With r²SCAN, we obtain for an interstitial N2 molecule in amorphous In-Zn oxide (In:Zn = 2:1) (at a site beside a void where it rests at charge 0 as an N2 molecule, with N bonded to Zn at 2.35 Å, and N bonded to Zn at 2.23 Å, Fermi level at the conduction band minimum, against N2 gas) (remark: a learned potential made the glass; not checked against measurements; without dispersion; one site in one model) a defect formation energy E^f[X^q] for q = 0 of 1.16 eV.